Calculated properties

Crystal & System & Functional & Force pulling the TiO back (at 8.54 fs) [eV/Å] & Force pulling the TiO back (at 18.08 fs) [eV/Å] & Force pulling the TiO back (at 28.88 fs) [eV/Å] & Force pulling the TiO back (at 39.78 fs) [eV/Å] & Force pulling the TiO back (at 53.32 fs) [eV/Å] & Force pulling the TiO back (at 69.94 fs) [eV/Å] \\
\hline
initially bare TiN(100), with N replaced by 2 O at 5.6 per nm² & recoil ejection of TiO from the surface, kick along the outward normal to the group TiO as a whole with ligands that it shared with its neighbours, which has 1 Ti-N, 3 Ti-O and 1 O-Ti bonds to the surface and whose Ti is outermost, 0.71 nm² cell at 0 K, one trajectory after a recoil of 13.4 eV & r2SCAN molecular dynamics & 5.53 & 4.43 & 3.76 & 3.20 & 2.96 & 2.22 \\